First-principles data

| Formula | Case | Theory | Remark | Mean bond length in cation layer 1 (counted from the polarization's positive face) [Å] | Mean bond length in cation layer 2 (counted from the polarization's positive face) [Å] | Mean bond length in cation layer 3 (counted from the polarization's positive face) [Å] | Mean bond length in cation layer 4 (counted from the polarization's positive face) [Å] | Mean bond length in cation layer 5 (counted from the polarization's positive face) [Å] | Mean bond length in cation layer 6 (counted from the polarization's positive face) [Å] |
|---|---|---|---|---|---|---|---|---|---|
| unsupported 10-cation-layer (101) slab cleaved from ferroelectric o-Hf0.5Zr0.5O2 (Pca21) | polar axis along c, alternating Hf and Zr planes, clean surfaces | r²SCAN+rVV10 | not checked against measurements | 2.064 | 2.128 | 2.135 | 2.126 | 2.130 | 2.126 |